Calculated properties

formula & space group & functional & result \\
\hline
Sr$_2$LaCu$_3$O$_6$ & P4/mmm & r2SCAN & calculated smallest valence-to-conduction band separation at the same k-point 0.54 eV \\
Ba$_2$BiInS$_5$ & Cmc2$_1$ & r2SCAN+rVV10 & elastic constant C$_{44}$ 21.4 GPa; elastic constant C$_{55}$ 36.8 GPa; elastic constant C$_{66}$ 26.1 GPa \\